{"compound": "Re2Fe3Al4 intermetallic", "space_group": "C2/m, monoclinic", "system": "(100) surface plane", "method": "r²SCAN", "workfunction [eV]": 4.3}
{"compound": "PtPbBi intermetallic", "space_group": "P2/m, monoclinic", "method": "r²SCAN", "formation energy [eV atom⁻¹]": -0.2}
{"compound": "Co4Al3Si", "space_group": "P4/mmm", "method": "r²SCAN", "density ρ [g/cm^3]": 6.45, "energy above the convex hull of competing phases [meV atom⁻¹]": 13, "E_coh per atom [eV atom⁻¹]": 4.81, "DOS at EF [per eV per atom]": 0.29}
{"compound": "potassium lanthanum selenide (KLa4Se5)", "space_group": "C2/m, monoclinic", "method": "r²SCAN", "bulk modulus K [GPa]": 58}
{"compound": "palladium aluminum bismuth antimonide (PdAl31Bi16Sb16)", "space_group": "C2, monoclinic", "system": "(100) surface plane", "method": "r²SCAN+rVV10", "surface energy γ [J m⁻²]": 0.8}
{"compound": "Sr2CrWO6", "space_group": "C2/m", "method": "r²SCAN+U", "atomic volume [Å3/atom]": 12}
{"compound": "titanium vanadium nitride (TiV2N)", "space_group": "C2221, orthorhombic", "method": "r²SCAN", "modulus of rigidity (G) [GPa]": 101, "elastic modulus (E) [GPa]": 260}
{"compound": "brookite (O2Ti)", "system": "F interstitial defect (F_i)", "method": "r²SCAN, against HSE06's band edges", "donor ionization energy [eV]": 1.85, "energy separation between the deepest defect level and the nearest band edge [eV]": 1.85, "acceptor level above the VBM [eV]": 2.02}
{"compound": "tantalum aluminum carbide (Ta3Al2C)", "space_group": "P4132, cubic", "system": "He interstitial defect (He_i)", "method": "r²SCAN", "binding energy of a single interstitial He atom [eV]": -4.37, "ΔV on adding one He atom [Å³]": 5.8, "M_tot(host cell + one He atom) − M_tot(host cell) [Bohr magnetons]": 0.00}
{"compound": "Cu2HfSn intermetallic", "space_group": "P63/mmc, hexagonal", "method": "r²SCAN", "√⟨v_F²⟩ [10⁵ m/s]": 5.42, "Drude plasma frequency for E ∥ a [eV]": 3.02, "b-axis plasma frequency [eV]": 3.02, "ωp,c [eV]": 2.91}
{"compound": "In4S2Se3", "space_group": "C2/m, monoclinic", "method": "r²SCAN+rVV10", "atomic volume [Å3/atom]": 26}
{"compound": "CaGeO5Ti", "space_group": "C2/c, monoclinic", "method": "r²SCAN", "density ρ [g/cm^3]": 4.13, "energy above the convex hull of competing phases [meV atom⁻¹]": -16, "E_coh per atom [eV atom⁻¹]": 5.97}